DFT results

When tetragonal Zr4BN (space group I-4m2, no. 119) is calculated with phonons alone in r2SCAN, at 300 K, the electron λ_mfp (300 K, r2SCAN) is 2.8 nm.
When orthorhombic Hf4BN2 (space group Cmcm, no. 63) is calculated with phonons alone in r2SCAN, at 300 K, the electron λ_mfp (300 K, r2SCAN) is 5.4 nm.
When orthorhombic Cu2Se3 (space group Pmma, no. 51) is calculated with phonons alone in r2SCAN, at 300 K, the electron λ_mfp (300 K, r2SCAN) is 2.6 nm.
When rhombohedral Ti4CN3 (space group R-3m, no. 166) is calculated with phonons alone in r2SCAN, at 300 K, the electron λ_mfp (300 K, r2SCAN) is 5.0 nm.
We ran phonons alone in r2SCAN, at 300 K on orthorhombic WMo (space group Cmmm, no. 65) and found that its electron λ_mfp (300 K, r2SCAN) is 15.7 nm.
We ran phonons alone in r2SCAN, at 300 K on trigonal Er6C3Te2 (space group P-3m1, no. 164) and found that its electron λ_mfp (300 K, r2SCAN) is 6.5 nm.
We ran phonons alone in r2SCAN, at 300 K on monoclinic Nb8GaC4 (space group C2/m, no. 12) and found that its electron λ_mfp (300 K, r2SCAN) is 3.0 nm.
When HoNi2B (space group P6422) is calculated with phonons alone in r2SCAN, at 300 K, the electron λ_mfp (300 K, r2SCAN) is 6.4 nm.